2H-MoS2 (P63/mmc), neutral Mo vacancy, 24-atom cell | TPSS | theoretical HOMO-LUMO energy gap ΔE_HL: 0.000 eV
InBi, (100) film, about 10 Å thick | DFT (PBEsol) | workfunction: 4.05 eV
Ga2AsSb (R3m), (11-20) surface, 8.3 Å film | DFT (PBE) (remark: doubtful: it includes the strain energy of another functional's geometry) | surface formation energy: 0.41 J m⁻²
lanthanum lutetium oxide (LaLuO3) (No. 156), (11-20) surface plane, film thickness 7.5 Å | LAK | theoretical bandgap: 3.22 eV [experimental value: bulk LaLuO3 (perovskite, Pnma): optical gap = 5.6 eV]
In2GaP3 (No. 156), Vac_P^× (next to 1 Ga and 3 In), supercell of 24 atoms | DFT (r2SCAN) (remark: doubtful: the moment doesn't fit the electron count, so bands are partly filled on this k-mesh) | total spin moment m_s of the cell: 0.774 Bohr magnetons | largest local spin magnetic moment μ_spin: 0.089 Bohr magnetons
In3GaAs2Sb2 (Pm), neutral Cu interstitial, 32-atom cell, from the pure elements | DFT (r2SCAN) (remark: doubtful: it includes the strain energy of another functional's geometry) | defect formation energy: 0.60 eV
(100) TiW4 surface (No. 12), film thickness 6.4 Å | EAM (force field) | surface formation energy: 3.18 J m⁻²
NbW (Cmmm), (100) surface, 4.8 Å film | PET-MAD-S 1.6 (machine-learned potential) | surface formation energy: 3.38 J m⁻²